First-principles data

We ran HSE on a (11-20) slab of ordered InP0.75Sb0.25 (R3m, rhombohedral) (d_slab = 6.4 Å) and found that its ionization energy is 5.41 eV.

We ran LDA on a (001) slab of TlK2Br3 (Immm, orthorhombic) (d_slab = 20.9 Å) and found that its ionization energy is 5.23 eV.

When Pt substituting for Rh in a sheet of RhAlCl6 (1 in 4) is calculated with r²SCAN, the ionization energy is 6.39 eV.

We ran LDA on a (010) slab of Al2Ge2O7 (P2_1/c, monoclinic) (d_slab = 4.8 Å) and found that its ionization energy is 7.84 eV.